Computed values

1. the gas-phase reaction TaH4 → TaH3 + H: PBE0-D3(BJ) reactant Ta-H distance to the leaving group 1.760 angstrom, Wiberg-Mayer bond order to the leaving group (total) 0.93, relaxed bond stiffness (inverse compliance) of the bond being cleaved 204 N/m, total Bader charge of the departing ligand in the reactant complex -0.49 e, electronic bond dissociation energy without fragment relaxation 318 kJ mol⁻¹
2. a-SiO$_{2}$ with a surface OH coverage of 4.1 per nm², reaction O-H* + HfCp(NMe2)3 → O-Hf(C5H5)(NMe2)2* + HNMe2 (HfCp(NMe2)3 = (cyclopentadienyl)tris(dimethylamido)hafnium) at a full inhibitor layer of methanesulfonic acid (bound by MeSO3H + OH* → CH3SO3* + H2O; 3.4 per nm²), less one molecule per cell,, 1.45 nm² periodic slab, gas held at 10 Pa: transition-state theory on ωB97M-V//r2SCAN+rVV10 (remark: not checked against measurements; an unconfirmed saddle; one patch of a glass that a learned potential made; the slab has a lower form; with estimated vibrations) Arrhenius activation energy of the reaction from the adsorbed state at 250 °C 0.35 eV, base-10 logarithm of the unimolecular rate constant from the adsorbed state in s⁻¹ at 250 °C 5.9, log10 of the reactive sticking probability at 250 °C -6.5
3. Al3Hf (I4/mmm), Al vacancy, D022 structure: PBEsol + transition-state theory with r2SCAN vibrations (remark: the same calculation in r2SCAN missed its lab check on diffusion in compounds) log10 of the defect diffusion coefficient along the c axis in cm²/s at 300 °C -11.2
4. H⁻ formation from gaseous SnH$_{3}$F by electron-induced ion-pair dissociation, leaving SnH$_{2}$F⁺: CCSD(T)//ωB97X-D3(BJ) (remark: not checked against measurements) 0 K thermochemical threshold energy 10.54 eV
5. amorphous In-Zn oxide (In:Zn = 2:1), O atom (bonded to 4 In; 3.82 Å from the defect) at an O vacancy (charge +2; the missing O was bonded to 3 In; nearest metals In at 2.2 Å, In at 2.2 Å, In at 2.8 Å, In at 3.3 Å and In at 3.6 Å): DFT (r2SCAN) (remark: such values missed their lab check; a learned potential made the glass; includes a lasting rearrangement of the glass) ¹⁷O quadrupole coupling C_Q (eQV_zz/h) 2.79 MHz, electric field gradient asymmetry parameter 0.28
6. rhombohedral perovskite lanthanum aluminate, H$_\text{i}$, charge +1, C1 symmetry, local vibrational mode: the 3rd highest of 3, a bend or wag of H across its bond to O: RPBE at r2SCAN's lattice harmonic vibrational frequency 943 cm-1
7. Mo(110), with half a layer of O in threefold hollows (2×1), F atom (bonded to Hf; one of 2 alike) of intact adsorbed HfF4, coverage 0.89 per nm²: PBEsol ΔSCF on r2SCAN+rVV10 geometries (remark: not checked against measurements) F 1s CLS vs. Hf-bonded F in gas-phase HfF$_{4}$ (WF of the adsorbate-free surface added) -2.58 eV
8. bare W(110) vs. a-SiO$_{2}$ (4.1 OH/nm²), initial uptake of bis(cyclopentadienyl)dimethylhafnium after the inhibitor acetylacetone (enol) (100 Pa; a layer with a one-molecule gap in each cell wherever it stays), precursor pressure of 10 Pa: transition-state theory on r2SCAN+rVV10 (no better than guessing on published processes) (remark: this method missed its lab check on sticking probabilities; first steps on ideal surfaces, not a film's selectivity; one patch of a glass that a learned potential made; the limits are for a further step that takes 1 s or no time; the slab has a lower form; this approach missed its lab check on selectivity; uptake on W(110) is rough) lower bound on the orders of magnitude by which uptake is faster on W(110) than on SiO$_{2}$ at 250 °C -10.2, lower bound on the orders of magnitude by which uptake is faster on W(110) than on SiO$_{2}$ at 350 °C -11.5, upper limit of the log10 uptake-rate ratio W(110)/SiO$_{2}$ at 250 °C 0.0, upper limit of the log10 uptake-rate ratio W(110)/SiO$_{2}$ at 350 °C 0.3
9. a-Al$_{2}$O$_{3}$ with a surface OH coverage of 7.2 per nm², MoF6 adsorbed on a full inhibitor layer of acetic acid (bound by AcOH + OH* → C2H3O2* + H2O; 5.4 per nm²), surface cell area 1.11 nm²: transition-state theory on r2SCAN+rVV10 (remark: not checked against measurements; one patch of a glass that a learned potential made; the reference layer relaxed to a lower form; the slab has a lower form; with estimated vibrations) log10 of the rate coefficient for molecular desorption in s⁻¹ at 250 °C 12.5
10. silicon-I, H$_\text{Si}$: DD-RSH-CAM (remark: a charge may not be stable; this method missed its lab check) lowest charge state that is stable -2 e
11. a-InGaZnO (In:Ga:Zn = 10:1:1), Ga atom (neighbours O at 1.83, 1.85, 1.86 and 1.89 Å; nearest metal In at 3.21 Å), defect-free, melt-quenched sample 3: HSE06 ΔSCF on r2SCAN geometries (remark: not checked against measurements; a learned potential made the glass) ΔBE(Ga 2p) relative to the Ga mean in the defect-free film 0.08 eV
12. zinc-blende gallium arsenide, H$_\text{i}$-Si$_\text{As}$ associate, charge 0, nearly C3v symmetry, local vibrational mode: the 2nd highest of 6, an asymmetric Ga-Si-Ga stretch: HSE06 at r2SCAN's lattice harmonic vibrational frequency (64-site supercell, single k-point) 419 cm-1
13. an isolated pair of neutral Pd and I atoms, lowest electronic state found, spin-unrestricted: scalar-relativistic Hartree-Fock (remark: unlike r2SCAN's) number of spin-up minus spin-down electrons with the atoms 0.35 Å apart 3, number of spin-up minus spin-down electrons with the atoms 0.45 Å apart 3, number of spin-up minus spin-down electrons with the atoms 0.6 Å apart 3
14. zinc-blende indium arsenide, Bi$_\text{In}$: r2SCAN+rVV10 with HSE06 band edges (remark: spin-orbit coupling matters here, and is left out; a charge may not be stable; a lower state may be missing; this method missed its lab check) (2+/+) charge transition level above the VBM 0.06 eV, (2+/+) charge transition level below the CBM 0.37 eV
15. one W atom on free-standing pristine monolayer InSe, at its deepest site: r2SCAN+rVV10 d$_{⊥}$ from the sheet mid-plane 0.00 angstrom, net Bader charge of W 0.02 e, Hirshfeld-partitioned spin magnetization on W 1.44 μ_B, M$_{tot}$ 2 μ_B, r$_{min}$(W–In) 2.75 angstrom
16. indium gallium zinc oxide (R3m), Fe$_\text{Zn}$, ordered host, defect charge +1, spin moment 5 μ$_{B}$ per defect, carrier scattering of phonons omitted, defect density 1E20/cm³, direction-averaged: HSE06 (partly with r2SCAN force constants) + T-matrix and Boltzmann transport (remark: the same calculation in r2SCAN missed its lab check on dopants that give free carriers; the defect's scattering is probably a little low; leaves out scattering by the defect's spin or reorientation; the real, disordered material conducts heat much less well) lattice thermal conductivity at 300 K with defect scattering from force-constant changes only 24.5 W/mK